{"formula": "OsSi4Sb4", "sg": "P1", "xc": "PET-OMAD-S (machine-learned potential)", "Hill shear modulus [GPa]": 53.56, "Young's modulus E in the Hill approximation [GPa]": 132.9, "Poisson's ratio ν_H in the Hill approximation": 0.241, "longitudinal acoustic velocity (polycrystalline average) [km/s]": 4.937, "transverse elastic wave velocity in the polycrystal [km/s]": 2.885, "θ_D from elastic constants [K]": 336.7}
{"formula": "InGa4P2Bi3", "sg": "R3m", "xc": "PET-MAD-S 1.6 (machine-learned potential)", "Hill shear modulus [GPa]": 28.08, "Young's modulus E in the Hill approximation [GPa]": 70.85, "elastic stiffness c11 [GPa]": 88.92, "elastic stiffness c12 [GPa]": 30.74, "elastic stiffness c13 [GPa]": 26.32, "elastic stiffness c33 [GPa]": 101.4}
{"formula": "Ta3NbW4", "sg": "#65", "xc": "PET-MAD-S 1.6 (machine-learned potential)", "Hill shear modulus [GPa]": 58.33, "Young's modulus E in the Hill approximation [GPa]": 157.8, "Poisson's ratio ν_H in the Hill approximation": 0.352, "longitudinal acoustic velocity (polycrystalline average) [km/s]": 3.896, "transverse elastic wave velocity in the polycrystal [km/s]": 1.860, "θ_D from elastic constants [K]": 242.8}
{"formula": "magnesium gallium selenide", "sg": "#111", "xc": "PET-OMAD-S (machine-learned potential)", "Hill shear modulus [GPa]": 19.64, "Young's modulus E in the Hill approximation [GPa]": 50.61, "elastic stiffness c11 [GPa]": 61.45, "elastic stiffness c12 [GPa]": 43.03, "elastic stiffness c13 [GPa]": 26.35, "elastic stiffness c33 [GPa]": 51.70}
{"formula": "Mg3Ta2NbN6", "sg": "#12", "xc": "PET-OMat-S (machine-learned potential)", "Hill shear modulus [GPa]": 131.3, "Young's modulus E in the Hill approximation [GPa]": 324.9, "highest Gamma-point phonon wavenumber of the calculated cell [cm^-1]": 647.3, "enthalpy of mixing ΔH_mix from the R-3m end members MgTaN2 and MgNbN2 [meV per atom]": -6.343, "Poisson's ratio ν_H in the Hill approximation": 0.237, "longitudinal acoustic velocity (polycrystalline average) [km/s]": 6.913}
{"formula": "Sc6GaN7", "sg": "#71", "xc": "MACE-MPA-0 (machine-learned potential)", "Hill shear modulus [GPa]": 139.6, "Young's modulus E in the Hill approximation [GPa]": 337.6, "Poisson's ratio ν_H in the Hill approximation": 0.209, "longitudinal acoustic velocity (polycrystalline average) [km/s]": 9.075, "transverse elastic wave velocity in the polycrystal [km/s]": 5.502, "θ_D from elastic constants [K]": 807.8}
{"formula": "YIn2AlN4", "sg": "#6", "xc": "SevenNet-l3i5 (machine-learned potential)", "Hill shear modulus [GPa]": 49.01, "Young's modulus E in the Hill approximation [GPa]": 131.1, "Poisson's ratio ν_H in the Hill approximation": 0.338, "longitudinal acoustic velocity (polycrystalline average) [km/s]": 6.003, "transverse elastic wave velocity in the polycrystal [km/s]": 2.971, "θ_D from elastic constants [K]": 402.5}
{"formula": "Ni2Ag3", "sg": "#166", "xc": "EAM (force field)", "Hill shear modulus [GPa]": 38.28, "Young's modulus E in the Hill approximation [GPa]": 103.8, "elastic stiffness c11 [GPa]": 184.4, "elastic stiffness c12 [GPa]": 93.01, "elastic stiffness c13 [GPa]": 82.88, "elastic stiffness c33 [GPa]": 195.5}
{"formula": "MgHg4Se3Te2", "sg": "#160", "xc": "PET-MAD-S 1.6 (machine-learned potential)", "Hill shear modulus [GPa]": 13.17, "Young's modulus E in the Hill approximation [GPa]": 35.81, "elastic stiffness c11 [GPa]": 65.24, "elastic stiffness c12 [GPa]": 33.58, "elastic stiffness c13 [GPa]": 28.41, "elastic stiffness c33 [GPa]": 71.13}
{"formula": "Li3TaTe4", "sg": "#215", "xc": "PET-OMat-S (machine-learned potential)", "Hill shear modulus [GPa]": 2.60, "Young's modulus E in the Hill approximation [GPa]": 7.00, "elastic stiffness c11 [GPa]": 19.44, "elastic stiffness c12 [GPa]": 1.60, "elastic stiffness c44 [GPa]": 0.75, "Poisson's ratio ν_H in the Hill approximation": 0.345}
{"formula": "Rb2MnCl4Br2", "sg": "#139", "xc": "PET-OMat-S (machine-learned potential)", "Hill shear modulus [GPa]": 4.98, "Young's modulus E in the Hill approximation [GPa]": 12.95, "elastic stiffness c11 [GPa]": 18.79, "elastic stiffness c12 [GPa]": 6.17, "elastic stiffness c13 [GPa]": 7.90, "elastic stiffness c33 [GPa]": 15.20}
{"formula": "Sr2AuO2Br", "sg": "R-3m", "xc": "PBEsol", "Hill shear modulus [GPa]": 17.94, "Young's modulus E in the Hill approximation [GPa]": 48.30, "elastic stiffness c11 [GPa]": 83.02, "elastic stiffness c12 [GPa]": 44.90, "elastic stiffness c13 [GPa]": 33.05}
{"formula": "Hf2N2Se", "sg": "#71", "xc": "MACE-MPA-0+D3(BJ) (machine-learned potential)", "Hill shear modulus [GPa]": 55.36, "Young's modulus E in the Hill approximation [GPa]": 142.9, "Poisson's ratio ν_H in the Hill approximation": 0.291, "longitudinal acoustic velocity (polycrystalline average) [km/s]": 4.568, "transverse elastic wave velocity in the polycrystal [km/s]": 2.481, "θ_D from elastic constants [K]": 319.7}
{"formula": "antiperovskite Sr3NBi", "xc": "PET-OMAD-S (machine-learned potential)", "Hill shear modulus [GPa]": 42.71, "Young's modulus E in the Hill approximation [GPa]": 99.27, "elastic stiffness c11 [GPa]": 108.0, "elastic stiffness c12 [GPa]": 19.50, "elastic stiffness c44 [GPa]": 41.72, "Poisson's ratio ν_H in the Hill approximation": 0.162}
{"formula": "SrAg2GaSn", "sg": "#44", "xc": "PET-MAD-S 1.6 (machine-learned potential)", "Hill shear modulus [GPa]": 25.28, "Young's modulus E in the Hill approximation [GPa]": 65.86, "Poisson's ratio ν_H in the Hill approximation": 0.303, "longitudinal acoustic velocity (polycrystalline average) [km/s]": 3.580, "transverse elastic wave velocity in the polycrystal [km/s]": 1.904, "θ_D from elastic constants [K]": 221.4}
{"formula": "CaN2Cl2", "sg": "C2/m", "xc": "vdW-DF3-opt2", "Hill shear modulus [GPa]": 5.92, "Young's modulus E in the Hill approximation [GPa]": 14.98, "Poisson's ratio ν_H in the Hill approximation": 0.265}